DFT results

| Compound | Symmetry | System | Method | Result |
|---|---|---|---|---|
| BiZrCl6 | I4/m | - | r2SCAN+D4 | computed minimum direct energy gap 2.22 eV |
| Cl3InZn | R3m, #160 | - | r2SCAN | net spin moment 0.00 Bohr magnetons per atom |
| H4La2Ru | I4/mmm, #139 | - | r2SCAN | net spin moment 0.00 Bohr magnetons per atom |
| GaNb2V3 | P6_3/mmc, #194 | - | r2SCAN | net spin moment 0.00 Bohr magnetons per atom |
| HgLi3Te3Tl | Pmm2, #25 | - | r2SCAN, of the electrons alone | optical anisotropy Δn 0.133; index of refraction (n) 2.856 |
| lead metagermanate (PbGeO3) | R-3, #148 | - | r2SCAN | electron band mass 0.93 mₑ |
| LaLiPo2 | R-3m, #166 | temperature: 300 | self-consistent phonons (a learned potential corrected by PBEsol, on DFT's structure as the potential relaxed it when warm) | minimum static SCPH frequency in the superlattice at 300 K with a PBEsol-corrected potential 14 cm⁻¹; lowest static phonon frequency among modes that double the unit cell at 300 K from SCPH using a potential corrected to PBEsol 21 cm⁻¹; lowest static ω_opt(Γ) (SCPH, 300 K, PBEsol-corrected potential) 64 cm⁻¹; lattice anharmonicity σ from SCPH at 300 K, structure optimised using a machine-learned force field with a PBEsol correction 0.34; volume per atom at 300 K (SCPH, PBEsol-corrected ML potential) 33.04 Å³ per atom; F_vib(300 K) from SCPH with a PBEsol-corrected MLIP -67.9 meV atom⁻¹ |
| As4CdGa2Si | I-42m, #121 | - | HSE06 | volume 23.5 Å³ per atom |
| Nb3Os2Re | P-3m1, #164 | - | r2SCAN | crystal density 14.57 g/cc; E_hull (compound itself excluded from the hull) 41 meV atom⁻¹; cohesive energy Ec 7.43 eV per atom; density of states at the Fermi energy 0.78 per eV per atom |
| Bi2KZn2 | I4/mmm, #139 | - | r2SCAN+rVV10 | net spin moment 0.00 Bohr magnetons per atom |
| AsBiPd | P2_13, #198 | - | r2SCAN+rVV10 | enthalpy of formation -0.25 eV per atom |
| Na3BN2 | P42/mnm | - | a learned potential, harmonic, on a structure that the potential relaxed and DFT didn't | minimum optical mode frequency at Γ from a machine-learning force field (MLFF, imaginary modes negative) 35 cm⁻¹; highest Γ-point phonon frequency without LO-TO splitting (machine-learning potential) 1637 cm⁻¹; lowest vibrational wavenumber among modes that double the unit cell (machine-learned force field, negative when imaginary) -85 cm⁻¹; frequency of the most unstable phonon mode with a machine-learned interatomic potential (negative, or 0 if all modes are stable) -85 cm⁻¹; highest phonon frequency from a machine-learned interatomic potential 1695 cm⁻¹ |